Simulation summary

We ran MS2 on SrAl<sub>2</sub>HfO<sub>6</sub> (P4/mmm) (remark: doubtful: it includes the strain energy of another functional's geometry) and found that its heat of formation is -2.97 eV per atom.